Within HSE06 (relaxed in HSE06), interstitial H in a non-crystalline In-Ga-Zn mixed oxide (In:Ga:Zn = 1:1:4 by moles of metal) (remark: a learned potential made the glass; not checked against measurements; the RPA puts such levels lower in energy) is found to have a standard deviation among samples of the +1/-1 charge-state transition level, taking the energetically most favourable site for each charge and only hydridic H at charge -1 of 0.17 eV.
Within DD-PBE0, interstitial hydrogen in amorphous indium zinc oxide (In:Zn = 1:2) (remark: a learned potential made the glass; not checked against measurements) is found to have a standard deviation among samples of the +1/-1 charge-state transition level, taking the energetically most favourable site for each charge and only hydridic H at charge -1 of 0.09 eV.
Within HISS, O-vacancy defect in a-In-Ga-Zn-O of metal composition In:Ga:Zn = 2:1:3 (atomic) (remark: a learned potential made the glass; not checked against measurements; some of its traps are shallow in r2SCAN, and may ionise in a larger cell) is found to have a spread (σ) between samples of the ε(+2/0) level, each charge at its own most stable site of 0.20 eV.
Within DD-PBE0, interstitial H in non-crystalline InGaZnO4 (remark: a learned potential made the glass; not checked against measurements; some of its traps are shallow in r2SCAN, and may ionise in a larger cell) is found to have a spread (σ) between samples of the ε(+1/-1) level, each charge at its own most stable site of 0.17 eV.